Calculations on Pd_i (intralayer) in free-standing monolayer 2H-WSe2 with HSE06 (remark: the same atoms are lower as another defect; such values missed their lab check) yield a transition level above valence band (0/-1) of 1.54 eV, a transition level below conduction band (0/-1) of 0.53 eV, a transition level relative to the vacuum level (0/-1) of -3.93 eV, a transition level above valence band (-1/-2) of 1.76 eV, a transition level below conduction band (-1/-2) of 0.32 eV and a transition level relative to the vacuum level (-1/-2) of -3.71 eV.